At the HSE level, one N atom replacing one O atom in amorphous Ga-Zn oxide (Ga:Zn atomic ratio 1:1) (at an O site originally bonded to Ga at 1.85 Å, Ga at 1.89 Å, Zn at 2.12 Å, Zn at 2.25 Å) (remark: a learned potential made the glass; not checked against measurements, and a related check on crystals missed; a single hole may be bound too weakly; one site in one model) shows an effective correlation energy U of 0.52 eV.
According to HSE, O vacancy near the amorphous Y2O3/amorphous SiO2 interface (5.3 Å into the amorphous Y2O3 from interface 1, at a site bonded to 3 Y) (remark: one site in one model; a lower structure may be missing; this method missed its lab check) has an effective correlation energy U (charge +1) of 0.54 eV.
According to HISS, an Al vacancy near the interface of pseudomorphic Al0.5Ga0.5N on GaN(0001) (1.0 Å into the Al0.5Ga0.5N from interface 2, the N face, (000-1), of GaN against Al0.5Ga0.5N, at a site bonded to 4 N) (remark: one site in one model; the defect moves or rebonds away from this site; a broken-symmetry spin state; the same calculation in HSE06 missed its lab check) has an effective correlation energy U (charge +1) of 0.99 eV.
According to r²SCAN, interstitial C near the SiO2/4H-SiC interfaces on both polar faces (model 3) (0.6 Å into the amorphous SiO2 from interface 2, the C face, (000-1), of 4H-SiC against SiO2, bonded to 1 C + 1 O at charge +2, bonded to 1 C + 1 H + 1 O + 1 Si at charge -2) (remark: one site in one model; includes a wider rearrangement of the stack; the defect moves or rebonds away from this site; the same calculation in HSE06 missed its lab check) has an effective correlation energy U (charge 0) of 2.82 eV and an effective correlation energy U (charge -1) of -0.16 eV.
At the TASK level, Ga-site Cu near the a-Al2O3/a-InGa3Zn2O8 interface (0.4 Å into the amorphous InGa3Zn2O8 from interface 1, at a site bonded to 4 O) (remark: one site in one model; includes a wider rearrangement of the stack; not converged with the cell's size; its depth differs with its charge) shows an effective correlation energy U (charge +2) of 0.56 eV and an effective correlation energy U (charge +1) of -2.16 eV.
According to TASK, O vacancy near the amorphous La2O3/amorphous HfO2 interface (5.7 Å into the amorphous La2O3 from interface 1, at a site bonded to 4 La) (remark: one site in one model; includes a wider rearrangement of the stack; not converged with the cell's size; the same calculation in HSE06 missed its lab check) has an effective correlation energy U (charge -1) of 0.48 eV.
At the TASK level, V_Ga near the interface of Si3N4 on polar Al0.25Ga0.75N surfaces (3.9 Å into the Al0.25Ga0.75N from interface 2, the N face, (000-1), of Al0.25Ga0.75N against Si3N4, at a site bonded to 4 N) (remark: one site in one model; a nearby site is lower; a lower state of another sort isn't counted; the defect moves or rebonds away from this site; the same calculation in HSE06 missed its lab check) shows an effective correlation energy U (charge -1) of 0.23 eV.
At the HISS level, interstitial H near the interface of SiO2 on Si0.5Ge0.5(001) strained to Si (0.6 Å into the amorphous SiO2 from interface 1, bonded to 1 Si at charge +1, bonded to 1 Si at charge -1) (remark: one site in one model; includes a wider rearrangement of the stack; its rebonding leaves an atom further out short of a bond; the same calculation in HSE06 missed its lab check) shows an effective correlation energy U (charge 0) of 0.44 eV.